Simulation summary

| compound | space group | system | theory | remark | result |
|---|---|---|---|---|---|
| Sc3CoAl3Sn2 | P31m | neutral Sn-on-Sc antisite, 27-atom cell | r2SCAN | - | largest shift of a host atom 0.063 Å |
| MoSi2-type PdTi2 | - | tungsten substituting for palladium (W_Pd), 20% W | HSE06 | - | density of states within about 0.4 eV of the Fermi level 0.608 states/eV per atom |
| Ag4Al3 | R3 | neutral aluminum monovacancy (V_Al), 28-atom cell, Ag-rich | LDA | doubtful: it includes the strain energy of another functional's geometry | formation energy 0.45 eV |
| Ag2SiTe3(010) surface | Cc | 13.3 Å film | r2SCAN | - | surface energy 0.27 J/m² |
| Sr2ZnHg2Al | P-6m2 | - | SG4 | doubtful: the cell and its end members may not have kept one structure | energy of mixing from Sr2Zn3Al and Sr2Hg3Al in the P-6m2 structure -22.05 meV/atom |
| RuSn4Zn | I4/mcm | silver substituting for ruthenium (Ag_Ru), 1 in 4 | r2SCAN | - | lattice constant a 6.821 Å; lattice constant c 11.21 Å; mean distance from the doped site to its 10 nearest neighbours 2.948 Å; change in volume per atom 3.800 % |
| Sr2Zn4AlGe3 | P-4m2 | neutral Zn vacancy (site 1 of 3), 30-atom cell, from the pure elements | HSE06 | doubtful: it includes the strain energy of another functional's geometry | formation energy 1.17 eV |
| Pt5Sn | Cmmm | - | PBEsol | - | formation energy -0.23 eV per atom |
| Fe2Mg(10-10) surface | P6_3/mmc | 12.4 Å film | PBEsol | - | surface energy 1.75 J/m² |
| Pt2Ni8Ga | C2/m | (110) surface, 6.9 Å film | r2SCAN | - | density of states within about 0.2 eV of the Fermi level 0.931 states/eV per atom; spin polarisation near the Fermi level -60.38 %; largest spin moment on one atom 0.856 μB |
| Al3Ga2InP4Sb2 | P1 | - | vdW-DF2 | - | computed band gap 1.03 eV |
| Rb2S4SnTh | P2/m | neutral rubidium monovacancy (V_Rb) (site 1 of 2), 32-atom cell | r2SCAN | - | computed widest gap near the Fermi level 1.682 eV; computed gap between filled and empty levels 0.000 eV |